DFT results

r2SCAN meta-GGA gives Sc2ZnC [P63/mmc] a CIE 1976 lightness of 72, a CIE 1976 a* coordinate of -3, a CIE 1976 b* coordinate of -2 and a C* of 4. r2SCAN meta-GGA predicts that tetragonal Pd₄Pt₄Te [I4/mmm] has a CIE 1976 lightness of 87, a CIE 1976 a* coordinate of 1, a CIE 1976 b* coordinate of 5 and a C* of 5. r2SCAN meta-GGA gives orthorhombic SrNi₂Si₂ [Cmcm] a CIE 1976 lightness of 75, a CIE 1976 a* coordinate of -1, a CIE 1976 b* coordinate of 10 and a C* of 10. r2SCAN meta-GGA predicts that Ba2AuSi2 [C2/m] has a CIE 1976 lightness of 70, a CIE 1976 a* coordinate of 1, a CIE 1976 b* coordinate of 0.00 and a C* of 1. r2SCAN meta-GGA gives hexagonal Zr₄ZnAlN₂ [P-6m2] a CIE 1976 lightness of 76, a CIE 1976 a* coordinate of 0.00, a CIE 1976 b* coordinate of -3 and a C* of 3. r2SCAN meta-GGA predicts that tetragonal Ca₂TaPt₃Ge₄ [P-4m2] has a CIE 1976 lightness of 77, a CIE 1976 a* coordinate of 0.00, a CIE 1976 b* coordinate of 5 and a C* of 5. r2SCAN meta-GGA gives orthorhombic Ag₃ZnAl₂ [Imma] a CIE 1976 lightness of 89, a CIE 1976 a* coordinate of 1, a CIE 1976 b* coordinate of 4 and a C* of 4. r2SCAN meta-GGA predicts that ZrRh5Zn2 [I4/mmm] has a CIE 1976 lightness of 84, a CIE 1976 a* coordinate of 0.00, a CIE 1976 b* coordinate of 3 and a C* of 3. r2SCAN meta-GGA gives Zr2Fe2Ga [P4/mbm] a CIE 1976 lightness of 79, a CIE 1976 a* coordinate of -1, a CIE 1976 b* coordinate of 1 and a C* of 2. r²SCAN+rVV10 gives trigonal BaLaIr [P-3m1] a CIE 1976 lightness of 58, a CIE 1976 a* coordinate of -4, a CIE 1976 b* coordinate of -7 and a C* of 8. r2SCAN meta-GGA predicts that tetragonal Ca₂Rh₅AgSi₂ [P4/mbm] has a CIE 1976 lightness of 80, a CIE 1976 a* coordinate of -1, a CIE 1976 b* coordinate of 10 and a C* of 10. r2SCAN meta-GGA gives Sc5Ni2 [C2/c] a CIE 1976 lightness of 77, a CIE 1976 a* coordinate of 1, a CIE 1976 b* coordinate of 3 and a C* of 3. r2SCAN meta-GGA gives tetragonal MgHfCo₂ [P4/mmm] a CIE 1976 lightness of 77, a CIE 1976 a* coordinate of -1, a CIE 1976 b* coordinate of 2 and a C* of 2. r2SCAN meta-GGA gives MgPt5Ag2 [I4/mmm] a CIE 1976 lightness of 85, a CIE 1976 a* coordinate of 0.00, a CIE 1976 b* coordinate of 3 and a C* of 3. r2SCAN meta-GGA predicts that tetragonal YZrAu₄Zn₂ [P4/mmm] has a CIE 1976 lightness of 77, a CIE 1976 a* coordinate of -1, a CIE 1976 b* coordinate of 3 and a C* of 3. r2SCAN meta-GGA gives tetragonal Ta₃Nb₄Rh [P4/mmm] a CIE 1976 lightness of 83, a CIE 1976 a* coordinate of 0.00, a CIE 1976 b* coordinate of 11 and a C* of 11. r2SCAN meta-GGA predicts that cubic NiRuP [F-43m] has a CIE 1976 lightness of 79, a CIE 1976 a* coordinate of -2, a CIE 1976 b* coordinate of 10 and a C* of 10. r2SCAN meta-GGA predicts that Zr4ZnAlC2 [P-6m2] has a CIE 1976 lightness of 68, a CIE 1976 a* coordinate of 3, a CIE 1976 b* coordinate of -5 and a C* of 6. r2SCAN meta-GGA predicts that tetragonal RhPdGaAl [P4mm] has a CIE 1976 lightness of 73, a CIE 1976 a* coordinate of 3, a CIE 1976 b* coordinate of 10 and a C* of 11. r2SCAN meta-GGA gives orthorhombic La₃PdPt₃ [Imm2] a CIE 1976 lightness of 74, a CIE 1976 a* coordinate of -2, a CIE 1976 b* coordinate of -3 and a C* of 4. r2SCAN meta-GGA predicts that LaPdIn2 [Cmcm] has a CIE 1976 lightness of 80, a CIE 1976 a* coordinate of -1, a CIE 1976 b* coordinate of 3 and a C* of 3. r²SCAN+rVV10 gives trigonal TiTeS [P3m1] a CIE 1976 lightness of 70, a CIE 1976 a* coordinate of -7, a CIE 1976 b* coordinate of 5 and a C* of 9. r2SCAN meta-GGA gives La4Co3Ga16 [P4/mmm] a CIE 1976 lightness of 82, a CIE 1976 a* coordinate of 2, a CIE 1976 b* coordinate of -1 and a C* of 2. r2SCAN meta-GGA predicts that tetragonal CaTiIr₂Ge [I-4m2] has a CIE 1976 lightness of 74, a CIE 1976 a* coordinate of -4, a CIE 1976 b* coordinate of -5 and a C* of 6. r2SCAN meta-GGA predicts that cubic BaAg₄Sn [F-43m] has a CIE 1976 lightness of 87, a CIE 1976 a* coordinate of 0.00, a CIE 1976 b* coordinate of 5 and a C* of 5. r2SCAN meta-GGA gives Sc5Pb3 [P63/mcm] a CIE 1976 lightness of 75, a CIE 1976 a* coordinate of 0.00, a CIE 1976 b* coordinate of 3 and a C* of 3. r2SCAN meta-GGA gives orthorhombic Y₂Mg₃Au₉ [C222] a CIE 1976 lightness of 83, a CIE 1976 a* coordinate of -2, a CIE 1976 b* coordinate of 6 and a C* of 7. r2SCAN meta-GGA predicts that cubic U₄Re₇Si₆ [Im-3m] has a CIE 1976 lightness of 80, a CIE 1976 a* coordinate of 0.00, a CIE 1976 b* coordinate of 1 and a C* of 1. r2SCAN meta-GGA predicts that orthorhombic CaPdGa₄ [Cmcm] has a CIE 1976 lightness of 86, a CIE 1976 a* coordinate of -1, a CIE 1976 b* coordinate of 3 and a C* of 3. r2SCAN meta-GGA predicts that rhombohedral Cu₂Au₄ZnIn [R-3m] has a CIE 1976 lightness of 83, a CIE 1976 a* coordinate of 16, a CIE 1976 b* coordinate of 9 and a C* of 18. r2SCAN meta-GGA predicts that TiNbPt14 [P4/mmm] has a CIE 1976 lightness of 86, a CIE 1976 a* coordinate of 1, a CIE 1976 b* coordinate of 2 and a C* of 3. r2SCAN meta-GGA gives Zr6RhSe2 [P-62m] a CIE 1976 lightness of 81, a CIE 1976 a* coordinate of 1, a CIE 1976 b* coordinate of 3 and a C* of 3.